We ran LAK on r2SCAN geometries on an O atom (bonded to 1 In, 2 Ga and 1 Zn; 2.59 Å from the defect) at an O vacancy holding one H (charge -1; as H on metal; the missing O was bonded to 2 Ga and 1 Zn; nearest metals Ga at 1.5 Å, Ga at 1.5 Å, Zn at 2.0 Å, Zn at 3.8 Å and In at 3.8 Å) in InGaZnO4 (amorphous) (remark: such values missed their lab check; a learned potential made the glass; metals trap two of the electrons, and in HSE06 such forms are almost never as stable as charge +1) and found that its quadrupole coupling C_Q of ¹⁷O is 3.65 MHz.